Formula & Method & Remark & Result & experiment \\
\hline
I4/mmm Ba$_{4}$As$_{2}$O(110)/Cmce LaOS(110) & r2SCAN+rVV10 with HSE06 band edges & - & hole barrier from Ba$_{4}$As$_{2}$O into LaOS 1.32 eV; electron barrier from LaOS into Ba$_{4}$As$_{2}$O -0.06 eV & - \\
F-43m TaRuSb(110) on P42/nmc HfO2(100) & r2SCAN+rVV10 with HSE06 band edges & - & hole barrier from TaRuSb into HfO$_{2}$ 3.81 eV; electron barrier from HfO$_{2}$ into TaRuSb -1.25 eV & - \\
Pnma LaLuO$_{3}$(100)/F$\bar{4}$3m CdS(110) & r2SCAN+rVV10 with HSE06 band edges & - & hole barrier from LaLuO$_{3}$ into CdS -0.86 eV; electron barrier from CdS into LaLuO$_{3}$ 3.59 eV & - \\
R$\bar{3}$c Ga$_{2}$O$_{3}$(0001)/P4$_{2}$/nmc HfO$_{2}$(001) & r2SCAN+rVV10 with HSE06 band edges & - & hole barrier from Ga$_{2}$O$_{3}$ into HfO$_{2}$ 0.96 eV; electron barrier from HfO$_{2}$ into Ga$_{2}$O$_{3}$ -0.71 eV & the interface of Ga2O3 with HfO2: valence band offset = 0.5 eV (HfO2's edge is the higher, Ga2O3 is beta phase); the interface of HfO2 with Ga2O3: conduction band offset = 1.3 eV (HfO2's edge is the higher, single crystal, HfO2 by ALD, XPS Kraut method) \\
Pmc2$_{1}$ AlInN$_{2}$(100) [wurtzite (11-20)]/Fm$\bar{3}$m Li$_{2}$Te(111) & r2SCAN+rVV10 with HSE06 band edges & - & hole barrier from AlInN$_{2}$ into Li$_{2}$Te 0.00 eV; electron barrier from Li$_{2}$Te into AlInN$_{2}$ -0.41 eV & - \\
Pnnm In4Se3(010) on F-43m BeTe(100) & r2SCAN+rVV10 with HSE06 band edges & - & hole barrier from In$_{4}$Se$_{3}$ into BeTe -0.06 eV; electron barrier from BeTe into In$_{4}$Se$_{3}$ -1.82 eV & - \\
Fm$\bar{3}$m PbTe(100)/C2/c Y$_{2}$SiO$_{5}$(10$\bar{1}$) & r2SCAN+rVV10 with HSE06 band edges & - & hole barrier from PbTe into Y$_{2}$SiO$_{5}$ 3.51 eV & - \\
P$\bar{4}$m2 AlInAs$_{2}$(100) [zincblende (110)]/F$\bar{4}$3m BN(110) & r2SCAN+rVV10 with HSE06 band edges & - & hole barrier from AlInAs$_{2}$ into BN 2.73 eV; electron barrier from BN into AlInAs$_{2}$ -1.66 eV & - \\
C2/c Bi$_{2}$Se$_{3}$O$_{10}$(11$\bar{1}$)/I$\bar{4}$2d AgAlTe$_{2}$(110) & r2SCAN+rVV10 with HSE06 band edges & - & hole barrier from Bi$_{2}$Se$_{3}$O$_{10}$ into AgAlTe$_{2}$ -3.51 eV & - \\
Fdd2 Ag$_{2}$O$_{3}$(010)/P$\bar{4}$m2 InGaAs$_{2}$(100) [zincblende (110)] & r2SCAN+rVV10 with HSE06 band edges & - & hole barrier from Ag$_{2}$O$_{3}$ into InGaAs$_{2}$ -1.18 eV; electron barrier from InGaAs$_{2}$ into Ag$_{2}$O$_{3}$ -0.03 eV & - \\
Cm B$_{4}$C(010)/C2/c YNbO$_{4}$(010) & r2SCAN+rVV10 with HSE06 band edges & - & hole barrier from B$_{4}$C into YNbO$_{4}$ 2.67 eV; electron barrier from YNbO$_{4}$ into B$_{4}$C 1.27 eV & - \\
P-43m Cu3TaTe4(110) on P63/mmc MoS2(0001) & r2SCAN+rVV10 with HSE06 band edges & - & hole barrier from Cu$_{3}$TaTe$_{4}$ into MoS$_{2}$ 0.85 eV; electron barrier from MoS$_{2}$ into Cu$_{3}$TaTe$_{4}$ 1.04 eV & - \\
Pnnm CaCl$_{2}$(010)/P4/nmm BaHI(001) & r2SCAN+rVV10 with HSE06 band edges & - & hole barrier from CaCl$_{2}$ into BaHI -2.47 eV; electron barrier from BaHI into CaCl$_{2}$ 1.09 eV & - \\
F$\bar{4}$3m GaP(110)/R$\bar{3}$m RbNdSe$_{2}$(10$\bar{1}$4) & r2SCAN+rVV10 with HSE06 band edges & 4f levels left out & hole barrier from GaP into RbNdSe$_{2}$ 0.29 eV; electron barrier from RbNdSe$_{2}$ into GaP -0.01 eV & - \\
Pa$\bar{3}$ MgTe$_{2}$(100)/I4/mmm CaO$_{2}$(001) & r2SCAN+rVV10 with HSE06 band edges & - & hole barrier from MgTe$_{2}$ into CaO$_{2}$ 1.22 eV; electron barrier from CaO$_{2}$ into MgTe$_{2}$ -2.15 eV & - \\
Pa$\bar{3}$ MgTe$_{2}$(100)/Pnma SrIn$_{2}$O$_{4}$(001) & r2SCAN+rVV10 with HSE06 band edges & - & hole barrier from MgTe$_{2}$ into SrIn$_{2}$O$_{4}$ 2.32 eV; electron barrier from SrIn$_{2}$O$_{4}$ into MgTe$_{2}$ 0.57 eV & - \\